{"compound": "ScGaBN3", "space_group": "P3m1", "method": "revPBE", "remark": "doubtful: it includes the strain energy of another functional's geometry", "formation energy [eV per atom]": -0.41}
{"compound": "AgRbF3", "space_group": "Pm-3m", "system": "Cmmm symmetry prior to relaxation", "method": "DFT (LDA)", "formation energy [eV per atom]": -2.03}
{"compound": "Pd2CaP2", "space_group": "I4/mmm", "method": "DFT (r2SCAN)", "remark": "doubtful: it includes the strain energy of another functional's geometry", "formation energy [eV per atom]": -0.91}
{"compound": "SnZnAu2S4", "space_group": "I-4", "method": "RPBE", "remark": "doubtful: it includes the strain energy of another functional's geometry", "formation energy [eV per atom]": -0.18}
{"compound": "ReMo3S6Se2", "space_group": "Cm", "method": "PBE+D3(BJ)", "formation energy [eV per atom]": -0.78}
{"compound": "Sc3BN4", "space_group": "Cmc21", "method": "DFT-PBE", "formation energy [eV per atom]": -1.32}
{"compound": "InBi2SbSe6", "space_group": "R3m", "method": "DFT (LDA)", "formation energy [eV per atom]": -0.41}
{"compound": "Ti3SiS8", "space_group": "R-3m", "method": "PET-OMAD-S (machine-learned potential)", "formation energy [eV per atom]": -1.13}